Q: What does r2SCAN meta-GGA give for Hf₅Co₄In (P4/mmm, tetragonal)?
A: The magnetic moment is 0.00 μ_B/atom.